Within PBEsol (partly with r²SCAN force constants) + T-matrix and Boltzmann transport, oxygen vacancies in monoclinic HfO$_{2}$ (threefold O site, neutral, averaged over directions) (remark: the same calculation in r2SCAN missed its lab check; the host's anharmonic force constants fit less well than usual; a lower structure may have been missed; this charge state may not be the stable one) is found to have a critical defect concentration for a 10% drop in κ$_{L}$ at 300 K of 7.6e+19 cm^-3. Within PBEsol (partly with r²SCAN force constants) + T-matrix and Boltzmann transport, the As$_{Al}$ defect in 2H-AlN (neutral, averaged over directions) (remark: the same calculation in r2SCAN missed its lab check) is found to have a critical defect concentration for a 10% drop in κ$_{L}$ at 300 K of 2.2e+18 cm^-3 and a critical defect concentration for a 50% drop in κ$_{L}$ at 300 K of 4e+19 cm^-3. The Nb$_{Zn}$ defect in wurtzite ZnO (P6$_{3}$mc) (charge +3, no free-carrier scattering, averaged over directions) was studied in HSE06 (partly with r²SCAN force constants) + T-matrix and Boltzmann transport (remark: the same calculation in r2SCAN missed its lab check on dopants that give free carriers; the defect's scattering is probably a little low; the change in the bonds probably reaches beyond the atoms calculated), where its critical defect concentration for a 10% drop in κ$_{L}$ at 300 K equals 6.3e+18 cm^-3 and its critical defect concentration for a 50% drop in κ$_{L}$ at 300 K equals 1.1e+20 cm^-3. Within PBEsol (partly with r²SCAN force constants) + T-matrix and Boltzmann transport, the Li$_{Si}$ defect in 4H-SiC (4H polytype, quasi-cubic (k) Si site, neutral, 3 unpaired electrons, averaged over directions) (remark: the same calculation in r2SCAN missed its lab check; leaves out scattering by the defect's spin or reorientation; the change in the bonds probably reaches beyond the atoms calculated; from a small supercell, whose images affect the defect strongly) is found to have a critical defect concentration for a 10% drop in κ$_{L}$ at 300 K of 4.4e+18 cm^-3 and a critical defect concentration for a 50% drop in κ$_{L}$ at 300 K of 6.2e+19 cm^-3. Within PBEsol (partly with r²SCAN force constants) + T-matrix and Boltzmann transport, the C$_{Al}$ defect in zincblende AlSb (charge +1, no free-carrier scattering) (remark: the same calculation in r2SCAN missed its lab check on dopants that give free carriers; the defect's scattering is probably a little low) is found to have a critical defect concentration for a 10% drop in κ$_{L}$ at 300 K of 1.1e+19 cm^-3 and a critical defect concentration for a 50% drop in κ$_{L}$ at 300 K of 2.2e+20 cm^-3. The Sb$_{Al}$ defect in B3 AlP (neutral) was studied in HSE06 (partly with r²SCAN force constants) + T-matrix and Boltzmann transport (remark: the same calculation in r2SCAN missed its lab check; from a small supercell, whose images affect the defect strongly; rough, as an atom is too loosely held to be harmonic; the force constants are rough), where its critical defect concentration for a 10% drop in κ$_{L}$ at 300 K equals 1.4e+18 cm^-3 and its critical defect concentration for a 50% drop in κ$_{L}$ at 300 K equals 2.6e+19 cm^-3. The Ge$_{Mg}$ defect in rocksalt MgO (charge +2, no free-carrier scattering) was studied in PBEsol (partly with r²SCAN force constants) + T-matrix and Boltzmann transport (remark: the same calculation in r2SCAN missed its lab check on dopants that give free carriers; the defect's scattering is probably a little low), where its critical defect concentration for a 10% drop in κ$_{L}$ at 300 K equals 3.4e+19 cm^-3 and its critical defect concentration for a 50% drop in κ$_{L}$ at 300 K equals 5.2e+20 cm^-3. Ni on B's site in BN (F-43m) (neutral, 3 unpaired electrons) was studied in HSE06 (partly with r²SCAN force constants) + T-matrix and Boltzmann transport (remark: the same calculation in r2SCAN missed its lab check; leaves out scattering by the defect's spin or reorientation; from a small supercell, whose images affect the defect strongly), where its critical defect concentration for a 10% drop in κ$_{L}$ at 300 K equals 3.2e+18 cm^-3 and its critical defect concentration for a 50% drop in κ$_{L}$ at 300 K equals 6.7e+19 cm^-3. The Si$_{i}$ defect in zincblende InP (charge +2, no free-carrier scattering) was studied in PBEsol (partly with r²SCAN force constants) + T-matrix and Boltzmann transport (remark: the same calculation in r2SCAN missed its lab check on dopants that give free carriers; the defect's scattering is probably a little low), where its critical defect concentration for a 10% drop in κ$_{L}$ at 300 K equals 4.1e+18 cm^-3 and its critical defect concentration for a 50% drop in κ$_{L}$ at 300 K equals 6.3e+19 cm^-3. The Ni$_{i}$ defect in c-Si (neutral) was studied in r²SCAN + T-matrix and Boltzmann transport (remark: this method missed its lab check; rough, as an atom is too loosely held to be harmonic), where its critical defect concentration for a 10% drop in κ$_{L}$ at 300 K equals 5.2e+18 cm^-3 and its critical defect concentration for a 50% drop in κ$_{L}$ at 300 K equals 8.5e+19 cm^-3. Interstitial Zn in C (Fd-3m) (charge -1, 1 unpaired electron, no free-carrier scattering) was studied in HSE06 (partly with r²SCAN force constants) + T-matrix and Boltzmann transport (remark: the same calculation in r2SCAN missed its lab check on dopants that give free carriers; leaves out scattering by the defect's spin or reorientation; from a small supercell, whose images affect the defect strongly), where its critical defect concentration for a 10% drop in κ$_{L}$ at 300 K equals 9.3e+17 cm^-3 and its critical defect concentration for a 50% drop in κ$_{L}$ at 300 K equals 1.3e+19 cm^-3. Within r²SCAN + T-matrix and Boltzmann transport, the W$_{Si}$ defect in zincblende Ge$_{0.5}$Si$_{0.5}$ (F$\bar{4}$3m) (ordered model, neutral, 2 unpaired electrons) (remark: this method missed its lab check; leaves out scattering by the defect's spin or reorientation; the real, disordered material conducts heat much less well) is found to have a critical defect concentration for a 10% drop in κ$_{L}$ at 300 K of 8.7e+17 cm^-3 and a critical defect concentration for a 50% drop in κ$_{L}$ at 300 K of 2.2e+19 cm^-3. The Cu$_{i}$ defect in cubic BAs (charge +1, no free-carrier scattering) was studied in PBEsol (partly with r²SCAN force constants) + T-matrix and Boltzmann transport (remark: the same calculation in r2SCAN missed its lab check on dopants that give free carriers), where its critical defect concentration for a 10% drop in κ$_{L}$ at 300 K equals 6.3e+17 cm^-3 and its critical defect concentration for a 50% drop in κ$_{L}$ at 300 K equals 6.8e+18 cm^-3. Within PBEsol (partly with r²SCAN force constants) + T-matrix and Boltzmann transport, silicon vacancies in beta-Si$_{3}$N$_{4}$ (charge -4, no free-carrier scattering, averaged over directions) (remark: the same calculation in r2SCAN missed its lab check on dopants that give free carriers; the defect's scattering is probably a little low; this method makes the pure crystal's conductivity far too high; a defect's relative effect may be much too large; a lower structure may have been missed; this charge state may not be the stable one) is found to have a critical defect concentration for a 10% drop in κ$_{L}$ at 300 K of 4e+18 cm^-3 and a critical defect concentration for a 50% drop in κ$_{L}$ at 300 K of 5.6e+19 cm^-3. Interstitial Si in zinc-blende GaP (F-43m) (charge +2, no free-carrier scattering) was studied in PBEsol (partly with r²SCAN force constants) + T-matrix and Boltzmann transport (remark: the same calculation in r2SCAN missed its lab check on dopants that give free carriers; the defect's scattering is probably a little low; from a small supercell, whose images affect the defect strongly), where its critical defect concentration for a 10% drop in κ$_{L}$ at 300 K equals 6.7e+18 cm^-3 and its critical defect concentration for a 50% drop in κ$_{L}$ at 300 K equals 1e+20 cm^-3. The Sc$_{In}$ defect in rhombohedral ZnInGaO$_{4}$ (R3m) (ordered model, neutral, averaged over directions) was studied in PBEsol (partly with r²SCAN force constants) + T-matrix and Boltzmann transport (remark: the same calculation in r2SCAN missed its lab check; the real, disordered material conducts heat much less well), where its critical defect concentration for a 10% drop in κ$_{L}$ at 300 K equals 2.2e+20 cm^-3. Sb on Al's site in alpha-Al2O3 (R-3c) (charge +2, no free-carrier scattering, averaged over directions) was studied in PBEsol (partly with r²SCAN force constants) + T-matrix and Boltzmann transport (remark: the same calculation in r2SCAN missed its lab check on dopants that give free carriers; the defect's scattering is probably a little low), where its critical defect concentration for a 10% drop in κ$_{L}$ at 300 K equals 2.4e+19 cm^-3 and its critical defect concentration for a 50% drop in κ$_{L}$ at 300 K equals 4e+20 cm^-3. Within PBEsol (partly with r²SCAN force constants) + T-matrix and Boltzmann transport, the Li$_{Sn}$ defect in tetragonal rutile SnO$_{2}$ (charge -3, no free-carrier scattering, averaged over directions) (remark: the same calculation in r2SCAN missed its lab check on dopants that give free carriers; the defect's scattering is probably a little low) is found to have a critical defect concentration for a 10% drop in κ$_{L}$ at 300 K of 1.7e+19 cm^-3 and a critical defect concentration for a 50% drop in κ$_{L}$ at 300 K of 2.3e+20 cm^-3. Within HSE06 (partly with r²SCAN force constants) + T-matrix and Boltzmann transport, the Al$_{Ga}$ defect in GaSb-I (neutral) (remark: the same calculation in r2SCAN missed its lab check) is found to have a critical defect concentration for a 10% drop in κ$_{L}$ at 300 K of 9.6e+19 cm^-3. Within PBEsol (partly with r²SCAN force constants) + T-matrix and Boltzmann transport, gallium vacancies in β-Ga$_{2}$O$_{3}$ (tetrahedral Ga site, charge -3, no free-carrier scattering, averaged over directions) (remark: the same calculation in r2SCAN missed its lab check on dopants that give free carriers; the defect's scattering is probably a little low; the change in the bonds probably reaches beyond the atoms calculated; a lower structure may have been missed; this charge state may not be the stable one) is found to have a critical defect concentration for a 10% drop in κ$_{L}$ at 300 K of 2.5e+19 cm^-3 and a critical defect concentration for a 50% drop in κ$_{L}$ at 300 K of 3.7e+20 cm^-3. Within PBEsol (partly with r²SCAN force constants) + T-matrix and Boltzmann transport, the As$_{N}$ defect in wurtzite GaN (charge +1, 1 unpaired electron, no free-carrier scattering, averaged over directions) (remark: the same calculation in r2SCAN missed its lab check on dopants that give free carriers; the defect's scattering is probably a little low; leaves out scattering by the defect's spin or reorientation; rough, as its electronic state depends on the k-points; sensitive to a small gap between the defect's levels) is found to have a critical defect concentration for a 10% drop in κ$_{L}$ at 300 K of 4e+18 cm^-3 and a critical defect concentration for a 50% drop in κ$_{L}$ at 300 K of 5.7e+19 cm^-3. The Au$_{Ga}$ defect in zincblende GaAs (F$\bar{4}$3m) (charge -2, no free-carrier scattering) was studied in r²SCAN + T-matrix and Boltzmann transport (remark: this method missed its lab check on dopants that give free carriers; the defect's scattering is probably a little low), where its critical defect concentration for a 10% drop in κ$_{L}$ at 300 K equals 4e+18 cm^-3 and its critical defect concentration for a 50% drop in κ$_{L}$ at 300 K equals 1e+20 cm^-3. Interstitial Au in diamond-cubic Ge (Fd-3m) (charge +1, no free-carrier scattering) was studied in r²SCAN + T-matrix and Boltzmann transport (remark: this method missed its lab check on dopants that give free carriers; rough, as an atom is too loosely held to be harmonic), where its critical defect concentration for a 10% drop in κ$_{L}$ at 300 K equals 2.8e+18 cm^-3 and its critical defect concentration for a 50% drop in κ$_{L}$ at 300 K equals 6.1e+19 cm^-3. The Rh$_{In}$ defect in c-In$_{2}$O$_{3}$ (S6-symmetric In site, neutral) was studied in r²SCAN + T-matrix and Boltzmann transport (remark: this method missed its lab check), where its critical defect concentration for a 10% drop in κ$_{L}$ at 300 K equals 3.6e+20 cm^-3. Within r²SCAN + T-matrix and Boltzmann transport, interstitial Fe in zinc-blende AlAs (F-43m) (neutral, 2 unpaired electrons) (remark: this method missed its lab check; leaves out scattering by the defect's spin or reorientation) is found to have a critical defect concentration for a 10% drop in κ$_{L}$ at 300 K of 7.6e+18 cm^-3 and a critical defect concentration for a 50% drop in κ$_{L}$ at 300 K of 1e+20 cm^-3. The Sn$_{As}$ defect in zincblende InAs (charge -1, no free-carrier scattering) was studied in HSE06 (partly with r²SCAN force constants) + T-matrix and Boltzmann transport (remark: the same calculation in r2SCAN missed its lab check on dopants that give free carriers; the defect's scattering is probably a little low), where its critical defect concentration for a 10% drop in κ$_{L}$ at 300 K equals 1.7e+19 cm^-3 and its critical defect concentration for a 50% drop in κ$_{L}$ at 300 K equals 4.3e+20 cm^-3.